DFT results

TaV4Cr (F-43m), neutral H interstitial defect, calculated in a cell of 24 atoms by TPSS -> mean density of states in a window of roughly ±0.4 eV centred on EF 0.677 states/eV per atom
akimotoite (MgSiO3) (R-3) by HSE06@PBE -> calculated smallest direct gap 8.502 eV; vs experiment: MgSiO3 (enstatite, Pbca): band gap = 8.8 eV (300 K, normal-incidence specular reflectance)
GeBi2Te4, nanosheet, biaxial strain ε∥ = +1% by hybrid DFT (HSE06) (remark: doubtful) -> ionization potential (IP) 5.51 eV
SrGa4 (I4/mmm), Cd substituting for Ga (4-fold site), 12.5% Cd by DFT (PBEsol) -> mean density of states in a window of roughly ±0.4 eV centred on EF 0.269 states/eV per atom